Simulation summary

A-La$_{2}$O$_{3}$ / PBEsol / energy relative to the Ia-3 structure -3.08 meV/atom
Y2O3 in R-3c / r²SCAN (remark: doubtful: it includes the strain energy of another functional's geometry) / energy relative to the Ia-3 structure 49.54 meV/atom
In2O3 in Pnma / PBE / energy relative to the Ia-3 structure 225.8 meV/atom
corundum-type Mn2O3 in R-3c / PBE (remark: not the ground state; doubtful: it includes the strain energy of another functional's geometry) / energy relative to the Ia-3 structure 82.06 meV/atom